With PBE, we obtain for monoclinic CoNiAl (#8) (+1% biaxial strain parallel to (001)) a maximum first-shell bond length around cobalt of 2.998 Å and a lattice strain perpendicular to the (001) planes of -0.930 %.

Calculations on TiS (P63/mmc) (+1% uniaxial strain along [0001]) with PBEsol yield a mean density of states in a window of roughly ±0.2 eV centred on E$_{F}$ of 0.574 states/eV per atom and a mean Fermi speed of 2.693 10⁵ m/s.

Calculations on Ta3CN2 (Imm2) (+1.12% shear strain between [001] and [100]) with PBEsol yield a calculated band gap of 0.0 eV.

With PET-OMat-S (machine-learned potential), we obtain for hexagonal Au$_{3}$Ag$_{3}$Sb$_{2}$ (#187) a modulus of rigidity (Hill average) of 5.84 GPa, an E$_{Hill}$ of 17.14 GPa, an elastic tensor component C$_{11}$ of 84.35 GPa, an elastic tensor component C$_{12}$ of 82.61 GPa, an elastic tensor component C$_{13}$ of 85.19 GPa and an elastic tensor component C$_{33}$ of 123.5 GPa.

Calculations on monoclinic VSnSe$_{4}$ (#10) (ε = -4.5% along [010], all other strain components zero) with PBE+rVV10L yield a magnetic moment of 0.0 μB per atom.

Calculations on NaLiNb2O6 (R3) (+1% biaxial strain in the (10-10) plane, other dimensions held) with PBE yield an energy relative to the unstrained structure of 1.208 meV per atom and an average in-plane stress (tensile positive) of 2.010 GPa.

With PBEsol, we obtain for rhombohedral Sc$_{2}$In$_{2}$GaN$_{5}$ (#160) an enthalpy of formation of -0.8 eV/atom.

Calculations on PbTiN2 (P4/nmm) with r2SCAN yield an enthalpy of formation of -0.8 eV/atom.